Computed values

PBEsol predicts that V2MoGe2Si4 (C2) (at 6 GPa) has a density of states within about 0.2 eV of the Fermi level of 0.495 states/eV per atom.

PBEsol predicts that A15 Mo3Pt ((001) biaxial strain, ε = -1%) has a density of states within about 0.2 eV of the Fermi level of 0.995 states/eV per atom, an energy relative to the unstrained cell of 5.725 meV/atom and a mean in-plane stress, positive in tension of -6.030 GPa.

r²SCAN-L predicts that trigonal CaScZn2Ge2 (P-3m1, #164) has a density of states within about 0.2 eV of the Fermi level of 0.359 states/eV per atom.

r²SCAN+D3(BJ) gives tetragonal CdY2Cu2 (P4/mbm, #127) (lattice fixed to that of MgY2Cu2) a density of states within about 0.2 eV of the Fermi level of 0.869 states/eV per atom.

OFR2 gives trigonal Ga2Au2Sn (P3m1, #156) a density of states within about 0.2 eV of the Fermi level of 0.430 states/eV per atom.

HSE06 predicts that hexagonal BaTiAs2 (P6_3/mmc, #194) (lattice fixed to that of BaHfAs2) has a density of states within about 0.2 eV of the Fermi level of 0.134 states/eV per atom.

optB88-vdW gives orthorhombic Mo4Ir2PtAg (Pmm2, #25) a density of states within about 0.2 eV of the Fermi level of 0.588 states/eV per atom.

HSE06 gives hexagonal Zr2CrN (P6_3/mmc, #194) (remark: not the ground state) a density of states within about 0.2 eV of the Fermi level of 0.487 states/eV per atom, a spin polarisation near the Fermi level of 6.12 % and a largest spin moment on one atom of 3.652 μB.

r²SCAN+SOC gives tetragonal Pd2CuSn (P4/mmm, #123) (external pressure of 4 GPa) a density of states within about 0.2 eV of the Fermi level of 0.375 states/eV per atom and a mean Fermi velocity of 7.253 10⁵ m/s.

PBEsol gives CdPbBiSb (I212121) a density of states within about 0.2 eV of the Fermi level of 0.171 states/eV per atom.

HSE06 predicts that InAlB2P4 (P3m1) (-4.5% biaxial strain in the (0001) plane) has a density of states within about 0.2 eV of the Fermi level of 0.164 states/eV per atom.

SCAN+rVV10 predicts that rhombohedral HfTa4CN4 (R3m, #160) has a density of states within about 0.2 eV of the Fermi level of 0.340 states/eV per atom.

HSEsol gives tetragonal V3CrC4 (P4/mmm, #123) a density of states within about 0.2 eV of the Fermi level of 0.434 states/eV per atom, a shear modulus (Hill average) of 251.9 GPa, a Young's modulus (Hill average) of 615.7 GPa, an elastic constant C11 of 707.8 GPa, an elastic constant C12 of 230.1 GPa and an elastic constant C13 of 166.8 GPa.

PBEsol predicts that cubic HfAuCuIn (F-43m, #216) (lattice fixed to that of HfPdCuIn) has a density of states within about 0.2 eV of the Fermi level of 0.325 states/eV per atom, a shear modulus (Hill average) of 43.79 GPa, a Young's modulus (Hill average) of 121.6 GPa, an elastic constant C11 of 204.2 GPa, an elastic constant C12 of 171.5 GPa and an elastic constant C44 of 82.51 GPa.

optB86b-vdW gives Mo3Ru3Ga2 (R3m) (+2% biaxial strain in the (0001) plane) a density of states within about 0.2 eV of the Fermi level of 0.477 states/eV per atom.

r2SCAN predicts that cubic MgTaPt2 (Fm-3m, #225) has a density of states within about 0.2 eV of the Fermi level of 0.648 states/eV per atom and a mean Fermi velocity of 5.194 10⁵ m/s.